First-principles data

r2SCAN+rVV10 gives monoclinic UCsTe₂Cl in P2₁/m an energy offset ΔE to the next same-spin valence band of 0.00 eV.

DFT (r2SCAN) gives tetragonal BiThLiS in P4/nmm a valence-band separation E_v1 − E_v2 of 0.00 eV.

DFT (r2SCAN) gives rhombohedral Zn₁₅Mg₂Sc₂ in R3̄m a calculated band gap E_g of 0.00 eV.

r2SCAN+rVV10 predicts that Eu3US6 in R-3 has a magnetic moment at the Eu site of 6.56 μ_B.

r2SCAN+rVV10 predicts that orthorhombic La₄SbTeSe₂ in Imma has a 5d orbital population per La atom (occupied states) of 2.1, a 4f orbital population per La atom (occupied states) of 0.2, a La 4f-band center vs. E_F (occupied states) of -2.13 eV, a 5s orbital population per Sb atom (occupied states) of 1.5, a Sb 5s-band center vs. E_F (occupied states) of -9.31 eV and a 5p orbital population per Sb atom (occupied states) of 3.7.

DFT (r2SCAN) gives orthorhombic NbTi₃ in Pmmn a zz component of the Nb electric-field-gradient tensor in its principal axis system of -3.71 ×10²¹ V/m², an EFG asymmetry parameter η at the Nb site of 0.67, an absolute value of the nuclear quadrupole coupling constant of niobium of 28.7 MHz and a highest-frequency Nb NQR line of 4.61 MHz.

r2SCAN+U gives orthorhombic ZnCu₂O₃ in Pmmn a first-neighbor distance r(Cu–O) of 1.93 angstrom and a first-neighbor distance r(Zn–O) of 2.02 angstrom.

DFT (r2SCAN) predicts that orthorhombic Ga₃Fe₂Mn in Cmmm has a zz component of the Mn electric-field-gradient tensor in its principal axis system of 4.97 ×10²¹ V/m², an EFG asymmetry parameter η at the Mn site of 0.01, an absolute value of the nuclear quadrupole coupling constant of manganese of 39.7 MHz, a highest-frequency Mn NQR line of 11.9 MHz, a zz component of the Fe electric-field-gradient tensor in its principal axis system of 2.16 ×10²¹ V/m² and an EFG asymmetry parameter η at the Fe site of 0.23.

r2SCAN+rVV10 predicts that monoclinic C₆H₁₆AuBF₄N₄ in C2/c has a calculated direct band gap with SOC of 2.11 eV.

r2SCAN+rVV10 predicts that tetragonal Cd₂TlCs₂Br₇ in I4/mmm has a V/N of 35.0 Å3/atom.

r2SCAN+rVV10 shifted to the HSE06 gap predicts that K2HgPaI6 in R3 has a n_o(589 nm) of 1.84 and a c-axis refractive index at 589 nm of 1.86.

DFT (r2SCAN) gives trigonal Ga₃Mg₂Y in P3̄m1 a bare Drude plasma energy of 6.57 eV, an unscreened plasma energy (minimum over polarisation directions) of 6.20 eV, a lowest-energy plasmon of 13.21 eV, a quasi-static Q_LSPR (−ε_1/ε_2) at 633 nm of 0.38, a solar absorptance at zero transmittance of 28 % and a visible light transmittance of a 10 nm film of 18 %.

DFT (r2SCAN) predicts that orthorhombic Sn₃Y in Cmcm has an Y 4d PDOS at E_F (states/eV/Y atom) of 0.43, a Sn 5s PDOS at E_F (states/eV/Sn atom) of 0.028 and a Sn 5p PDOS at E_F (states/eV/Sn atom) of 0.26.

hybrid DFT (HSE06) gives MnRe2O8 in C2/m a calculated smallest valence-to-conduction band separation at the same k-point of 3.71 eV and a calculated E_g (with SOC) of 3.70 eV.

r2SCAN+rVV10 predicts that cubic N₂H₈ReCl₆ in Fm3̄m has a first-neighbor distance r(N–H) of 1.03 angstrom and a first-neighbor distance r(Re–Cl) of 2.36 angstrom.

r2SCAN+rVV10 predicts that triclinic MnKRbS₃ in P1̄ has a first-neighbor distance r(Mn–S) of 2.12 angstrom, a first-neighbor distance r(K–S) of 3.13 angstrom and a first-neighbor distance r(Rb–S) of 3.37 angstrom.

DFT (r2SCAN) gives monoclinic Pd₂Sc₃Ge₄ in C2/m a zz component of the Pd electric-field-gradient tensor in its principal axis system of 1.63 ×10²¹ V/m², an EFG asymmetry parameter η at the Pd site of 0.76, an absolute value of the nuclear quadrupole coupling constant of palladium of 26.0 MHz and a highest-frequency Pd NQR line of 7.16 MHz.

DFT (r2SCAN) predicts that CrNi2Zn in P4/mmm has a calculated band gap E_g of 0.00 eV.

DFT (r2SCAN) gives ScMgPdPt in P4mm a reflectivity (450 nm) of 49 %, a reflectivity (550 nm) of 53 %, a reflectivity (633 nm) of 61 % and a reflectivity (650 nm) of 62 %.

DFT (r2SCAN) predicts that tetragonal AgLaCa in I4mm has an absolute value of the nuclear quadrupole coupling constant of lanthanum of 27.8 MHz, a highest-frequency La NQR line of 5.96 MHz, a zz component of the Ag electric-field-gradient tensor in its principal axis system of 1.34 ×10²¹ V/m² and an EFG asymmetry parameter η at the Ag site of 0.00.

DFT (r2SCAN) predicts that monoclinic GaBaH₄I in C2/m has a hole mass 6° off [101̄] of 1.4 m0, a m_h* along b of 5.0 m0 and a hole mass 29° off [101] of 5.3 m0.

hybrid DFT (HSE06) gives monoclinic Au₂Rb₂P₂S₆ in C2/m a calculated band gap E_g of 2.58 eV.

r2SCAN+rVV10 predicts that orthorhombic ZnGdRbSe₃ in Cmcm has an absolute value of the nuclear quadrupole coupling constant of gadolinium of 201 MHz, a highest-frequency Gd NQR line of 101 MHz, a zz component of the Zn electric-field-gradient tensor in its principal axis system of -3.93 ×10²¹ V/m², an EFG asymmetry parameter η at the Zn site of 0.25, an absolute value of the nuclear quadrupole coupling constant of zinc of 11.6 MHz and a highest-frequency Zn NQR line of 3.44 MHz.

DFT (r2SCAN) predicts that monoclinic Rh₃InTe₅ in P2/m has a first-neighbor distance r(Rh–Te) of 2.58 angstrom and a first-neighbor distance r(In–Rh) of 2.75 angstrom.

DFT (r2SCAN) gives tetragonal Au₆MnGe in I4/mmm a density of states at the Fermi energy including spin-orbit interaction of 0.32 per eV per atom.

DFT (r2SCAN) predicts that monoclinic AlCu in Cm has a C44 of 47.3 GPa, a C55 of 58.7 GPa, a C66 of 78.2 GPa, a C15 of 4.7 GPa, a C25 of -6.4 GPa and a C35 of -8.2 GPa.

r2SCAN+rVV10 predicts that Tl3CrU3S8 in R-3m has a magnetic moment at the Cr site of 3.06 μ_B and a magnetic moment at the U site of 2.26 μ_B.

DFT (r2SCAN) predicts that orthorhombic Sn₃Pd₂Ba₃ in Cmcm has a zz component of the Pd electric-field-gradient tensor in its principal axis system of 9.04 ×10²¹ V/m², an EFG asymmetry parameter η at the Pd site of 0.83, an absolute value of the nuclear quadrupole coupling constant of palladium of 144 MHz and a highest-frequency Pd NQR line of 39.2 MHz.

DFT (r2SCAN) predicts that La2Au6Sn in P-3m1 has a 5d orbital population per La atom (occupied states) of 2.1, a La 5d-band center vs. E_F (occupied states) of -3.08 eV, a 4f orbital population per La atom (occupied states) of 0.2, a La 4f-band center vs. E_F (occupied states) of -2.51 eV, a 5d orbital population per Au atom (occupied states) of 9.6 and an Au 5d-band center vs. E_F (occupied states) of -4.72 eV.

DFT (r2SCAN) gives tetragonal GaHgMg₂Li₄ in P4̄m2 a 5d orbital population per Hg atom (occupied states) of 9.9, a Hg 5d-band center vs. E_F (occupied states) of -7.66 eV, a 4s orbital population per Ga atom (occupied states) of 1.6, a Ga 4s-band center vs. E_F (occupied states) of -5.91 eV, a 4p orbital population per Ga atom (occupied states) of 3.6 and a Ga 4p-band center vs. E_F (occupied states) of -1.70 eV.

DFT (r2SCAN) predicts that tetragonal AuWHf₂ in P4/mmm has a CIE 1976 lightness of 74, an a* coordinate in CIELAB color space of -1, a b* coordinate in CIELAB colour space of -4 and a CIELAB chroma C* of 4.

r2SCAN+U predicts that trigonal K₃CrAs₂O₈ in P3̄m1 has a first-neighbor distance r(As–O) of 1.64 angstrom, a first-neighbor distance r(Cr–O) of 2.00 angstrom and a first-neighbor distance r(K–O) of 2.53 angstrom.